First-principles data

According to r2SCAN, rhombohedral SmZnPO (R-3m, No. 166) (for T = 600 K) has a lattice thermal conductivity of 4.3 W/m-K, a phonon thermal conductivity of the isotopically pure crystal of 4.4 W/m-K, a lattice thermal conductivity at a grain size of 100 nm of 2.9 W/m-K, a lattice component of thermal diffusivity of 1.8 mm²/s, an isochoric heat capacity per unit volume of 2.33 MJ/(m³ K) and a mode-heat-capacity-weighted average anharmonic linewidth as a percentage of frequency of 4.0.

At the r2SCAN level, monoclinic Mg2Si2As3P (C2, No. 5) (remark: signs depend on the cell's orientation) shows a piezoelectric matrix element d34 (strain-charge form) of 2.9 pC/N and a piezoelectric matrix element d36 (strain-charge form) of 0.4 pC/N.

At the HSE06+SOC level, electrons in K2Ba3Cu2Sb2S10 (C2/m) shows a maximum power factor per unit relaxation time (PF/τ) at 300 K of 8.4 ×10¹⁰ W/(m K² s), a maximum power factor per unit relaxation time (PF/τ) at 600 K of 19 ×10¹⁰ W/(m K² s) and a maximum power factor per unit relaxation time (PF/τ) at 900 K of 25 ×10¹⁰ W/(m K² s).

At the r2SCAN level, monoclinic AgSbO3 (C2/m, No. 12) shows a phonon cutoff frequency of 669 cm⁻¹, a frequency of the highest longitudinal optical (LO) mode at the Γ point of 656 cm⁻¹, an average phonon wavenumber of 337 cm⁻¹, a Debye temperature from the mean phonon frequency of 646 K, a widest gap in the phonon density of states of 94 cm⁻¹ and a zero-point energy correction of 62.6 meV per atom.

According to r2SCAN, trigonal ZnO (P3m1, No. 156) has an electron Fröhlich coupling constant of 0.722, an electron polaron binding energy of 51 meV, a polaron-renormalized electron effective mass of 0.22 m_0 and an effective LO phonon energy ħω_LO of 70 meV.

According to r2SCAN, monoclinic SrHfGeO5 (C2/c, No. 15) (for T = 600 K) has a κL,a of 1.6 W/m-K, a phonon thermal conductivity along b of 1.4 W/m-K and a κL along c of 1.5 W/m-K.

At the r2SCAN level, orthorhombic ZnSeO3 (Pnma, No. 62) (remark: without LO-TO splitting) shows a highest Γ-point phonon frequency of 785 cm⁻¹.

According to r2SCAN, trigonal LaTiSbO6 (P312, No. 149) has a phonon cutoff frequency of 714 cm⁻¹, a frequency of the highest longitudinal optical (LO) mode at the Γ point of 714 cm⁻¹, an average phonon wavenumber of 363 cm⁻¹, a Debye temperature from the mean phonon frequency of 696 K, a widest gap in the phonon density of states of 14 cm⁻¹ and a zero-point energy correction of 67.4 meV per atom.